crystal; case; functional; remark; result
bare monoclinic HfO2(001); "C atom (bonded to 3 H and C; one of 2 alike) of intact adsorbed AlMe2(OiPr), coverage 0.95 per nm²"; r2SCAN ΔSCF on r2SCAN+rVV10 geometries; "not checked against measurements; the surface is metastable, as it has a lower form; at best metastable, as a reacted form is lower; a bond of the surface opens"; "C 1s core-level shift with respect to C bound to 3 H and one C in gas-phase dimethylaluminum isopropoxide (DMAI) -0.18 eV; initial-state part of the C 1s shift (relative to C bonded to 3 H and C in gaseous AlMe2(OiPr)) 0.78 eV; screening contribution to the C 1s CLS vs. C bonded to 3 H and C in gas-phase Me2AlOiPr -0.96 eV"
hydroxylated wurtzite ZnO(0001) with a bridging OH density of 5.6 × 10¹⁴ cm⁻²; "C atom (in C7H19N2Sn; bonded to 3 H and N; one of 4 alike) of the adsorbed product of the step O-H* + Sn(iPr)(NMe2)3 → O-Sn(iPr)(NMe2)2* + HNMe2, adsorption density 0.92 nm⁻²"; r2SCAN ΔSCF on r2SCAN+rVV10 geometries; "not checked against measurements; the slab has an unscreened polarization field; the product may have lower forms"; "core-level C 1s binding-energy shift (relative to C bonded to 3 H and N in gaseous Sn(iPr)(NMe2)3) -1.92 eV; initial-state part of the C 1s shift (relative to C bonded to 3 H and N in gaseous Sn(iPr)(NMe2)3) -0.65 eV; final-state (screening) part of the C 1s shift (relative to C bonded to 3 H and N in gaseous Sn(iPr)(NMe2)3) -1.27 eV"
bare CoSi2(111), ending in a Si-Co-Si trilayer; "C atom (bonded to H, 2 C and Ni; one of 6 alike) of intact adsorbed NiCp2, coverage 0.91 per nm²"; PBEsol ΔSCF on r2SCAN+rVV10 geometries; "not checked against measurements; partly dissociated, with a bond stretched by over 18%"; C 1s BE shift from C with 4 bonded H neighbors in CH₄ vapor (WF of the adsorbate-free surface added) -1.27 eV
clean Ru(0001) surface; C atom (bonded to 3 H and O) of intact adsorbed Hf(MeCp)2Me(OMe), adsorption density 0.63 nm⁻²; RPBE ΔSCF on r2SCAN+rVV10 geometries; "not checked against measurements; partly dissociated, with a bond stretched by over 18%; at best metastable, as a reacted form is lower"; core-level C 1s binding-energy shift (relative to C bonded to 3 H and O in gaseous Hf(MeCp)2Me(OMe), after adding the adsorbate-free surface's work function) -0.81 eV
clean Cu(111) surface; "C atom (in a molecule with no bond to the surface; bonded to 3 H and C; one of 3 alike) of intact adsorbed NEt3, adsorption density 1.14 nm⁻²"; PBEsol ΔSCF on r2SCAN+rVV10 geometries; "not checked against measurements; the hole is probably overscreened in this small cell; a charge-transfer final state, so the main line may lie higher"; core-level C 1s binding-energy shift (relative to C bonded to 3 H and C in gaseous NEt3, after adding the adsorbate-free surface's work function) -0.60 eV
Si(100)-(2×1) with the dangling bond of every dimer atom saturated by one H; "C atom (in C5H9O2; bonded to 3 H and C; one of 2 alike) of reacted acetylacetone (enol) (turned into C5H9O2 (with H from the slab, on Si)), adsorption density 0.85 nm⁻²"; HSE06 ΔSCF on r2SCAN+rVV10 geometries; "not checked against measurements; other products may be lower"; C 1s core-level shift relative to C bonded to 3 H and C in gas-phase Hacac, averaged over 2 such atoms -1.87 eV
α-cristobalite SiO2(101) with 4.9 single silanols per nm²; "C atom (in C5H15N2O3Sn; bonded to 3 H and O) of the adsorbed product of the step O-SnMe(NMe2)2* + O3 → O-Sn(NMe2)2(OOOMe)* (earlier: SnMe(NMe2)3 binds at O-H and loses NMe2 as HNMe2), coverage 0.61 per nm²"; r2SCAN ΔSCF on r2SCAN+rVV10 geometries; "not checked against measurements; the product may have lower forms"; "core-level C 1s binding-energy shift (relative to C bonded to 3 H and Sn in gaseous SnMe(NMe2)3) 2.03 eV; initial-state part of the C 1s shift (relative to C bonded to 3 H and Sn in gaseous SnMe(NMe2)3) 1.87 eV; final-state (screening) part of the C 1s shift (relative to C bonded to 3 H and Sn in gaseous SnMe(NMe2)3) 0.16 eV"
hydroxyl-covered monoclinic ZrO₂(1̄11) with a bridging OH density of 4.5 × 10¹⁴ cm⁻²; "C atom (bonded to H, 2 C and Ru; one of 5 alike) of intact adsorbed RuCpEt(CO)2, adsorption density 0.75 nm⁻²"; r2SCAN ΔSCF on r2SCAN+rVV10 geometries; not checked against measurements; "core-level C 1s binding-energy shift (relative to C bonded to H, 2 C and Ru in gaseous RuCpEt(CO)2) -0.38 eV; initial-state part of the C 1s shift (relative to C bonded to H, 2 C and Ru in gaseous RuCpEt(CO)2) 0.49 eV; final-state (screening) part of the C 1s shift (relative to C bonded to H, 2 C and Ru in gaseous RuCpEt(CO)2) -0.87 eV"